DFT results

Crystal	Symmetry	Theory	Remark	Energy of mixing from IrGe and IrPb in the Pnma structure [meV/atom]
Ir4PbGe3	Pm	PBEsol	doubtful: the cell and its end members may not have kept one structure	59.57